First-principles data

crystal, space group, functional, mean distance d_avg of the 14 nearest atoms from the Ga site [angstrom]
Fe6ZnGa, P2/m, DFT (PBE), 2.700